We ran PET-OMAD-S+D3(BJ) (machine-learned potential) on a two-dimensional (2D) nanosheet of ordered Hf0.8Ti0.2S2 (#12) (layer count 1) and found that its energy of cleavage is 0.68 J m-2.
When a two-dimensional (2D) nanosheet of α-tin monoxide (#129) (layer count 1) is calculated with PBE+D3(BJ), the energy of cleavage is 0.55 J m-2.
When a two-dimensional (2D) nanosheet of SnSSe (#11) (2-layer) is calculated with PET-OMat-S+D3(BJ) (machine-learned potential), the energy of cleavage is 0.35 J m-2.
When a two-dimensional (2D) nanosheet of ordered HfTe1.5S1.5 (#6) (layer count 1) is calculated with PBE+D3(BJ) (remark: doubtful), the energy of cleavage is 0.47 J m-2.
We ran DFT-LDA on a two-dimensional (2D) nanosheet of titanium disulfide (#164) (3-layer) and found that its energy of cleavage is 0.41 J m-2.
When a two-dimensional (2D) nanosheet of BiSbSe2Te (#10) (layer count 1) is calculated with PBE+D3(BJ), the energy of cleavage is 0.41 J m-2.
When a sheet of 3R-WS2 (R3m) (5 layers) is calculated with PBE+D3(BJ), the energy of cleavage is 0.59 J m-2.
When a two-dimensional (2D) nanosheet of WSTe (#186) (3-layer) is calculated with PET-OMat-S+D3(BJ) (machine-learned potential), the energy of cleavage is 0.65 J m-2.
We ran PBE+D3(BJ) on a two-dimensional (2D) nanosheet of tetradymite (Bi2Te2S) (#166) (layer count 1) and found that its energy of cleavage is 0.43 J m-2.
When a two-dimensional (2D) nanosheet of InGaSeTe (#160) (layer count 1) is calculated with PET-OMAD-S+D3(BJ) (machine-learned potential), the energy of cleavage is 0.48 J m-2.
When a sheet of β-GaSe (P63/mmc) (4 layers) is calculated with PBE+D3(BJ), the energy of cleavage is 0.30 J m-2.
We ran MACE-MPA-0+D3(BJ) (machine-learned potential) on a two-dimensional (2D) nanosheet of ordered SnS0.5Se1.5 (#6) (layer count 1) and found that its energy of cleavage is 0.37 J m-2.
When a two-dimensional (2D) nanosheet of MoSSe (#6) (layer count 1) is calculated with PBE+D3(BJ), the energy of cleavage is 0.56 J m-2.
We ran optB88-vdW on a two-dimensional (2D) nanosheet of 1T-hafnium disulfide (2-layer) and found that its energy of cleavage is 0.37 J m-2.
We ran r²SCAN+D3(BJ) on a two-dimensional (2D) nanosheet of HfTaS2Te2 (#10) (3-layer) and found that its energy of cleavage is 0.43 J m-2.
We ran PBE+D3(BJ) on a two-dimensional (2D) nanosheet of niobium tin platinum sulfide NbSnPtS6 (#8) (2-layer) and found that its energy of cleavage is 0.45 J m-2.
We ran PBE+D3(BJ) on a two-dimensional (2D) nanosheet of HfTiS2Se2 (#10) (2-layer) and found that its energy of cleavage is 0.49 J m-2.
When a sheet of In2GaSe2S (Cm) (2 layers) is calculated with PBE+D3(BJ), the energy of cleavage is 0.30 J m-2.
When a two-dimensional (2D) nanosheet of CaH2O2 (#164) (layer count 1) is calculated with PBE+D3(BJ), the energy of cleavage is 0.49 J m-2.
We ran DFT-LDA on a sheet of Zn3CdCl8 (R-3m) (1 layer) and found that its energy of cleavage is 0.16 J m-2.
When a two-dimensional (2D) nanosheet of rhombohedral graphite (carbon) (layer count 1) is calculated with DFT-LDA, the energy of cleavage is 0.14 J m-2.
We ran PET-OMat-S+D3(BJ) (machine-learned potential) on a two-dimensional (2D) nanosheet of Ti2N2ClBr (#160) (3-layer) and found that its energy of cleavage is 0.36 J m-2.
We ran r²SCAN+D3(BJ) on a two-dimensional (2D) nanosheet of WMoSSe3 (#8) (2-layer) and found that its energy of cleavage is 0.45 J m-2.
We ran DFT-LDA on a two-dimensional (2D) nanosheet of tin copper oxide SnCuO2 (#99) (3-layer) and found that its energy of cleavage is 0.48 J m-2.
When a two-dimensional (2D) nanosheet of Bi3SbTe6 (#6) (layer count 1) is calculated with SevenNet-0+D3(BJ) (machine-learned potential), the energy of cleavage is 0.43 J m-2.
We ran PBE+D3(BJ) on a two-dimensional (2D) nanosheet of WMoS2Se2 (#8) (layer count 1) and found that its energy of cleavage is 0.55 J m-2.
When a sheet of ZrTe5 (Cmcm) (2 layers) is calculated with PET-OMat-S+D3(BJ) (machine-learned potential), the energy of cleavage is 0.34 J m-2.
When a two-dimensional (2D) nanosheet of MoSTe (#160) (5-layer) is calculated with SevenNet-0+D3(BJ) (machine-learned potential), the energy of cleavage is 0.66 J m-2.
We ran PBE+D3(BJ) on a two-dimensional (2D) nanosheet of NbSSe (#160) (2-layer) and found that its energy of cleavage is 0.61 J m-2.
When a two-dimensional (2D) nanosheet of ordered InTe0.5Se0.5 (#8) (2-layer) is calculated with PBE+D3(BJ), the energy of cleavage is 0.32 J m-2.
We ran PET-OMat-S+D3(BJ) (machine-learned potential) on a two-dimensional (2D) nanosheet of MoSeTe (#186) (2-layer) and found that its energy of cleavage is 0.62 J m-2.
When a sheet of HfZrSe4 (C2/m) (2 layers) is calculated with PBE+D3(BJ), the energy of cleavage is 0.45 J m-2.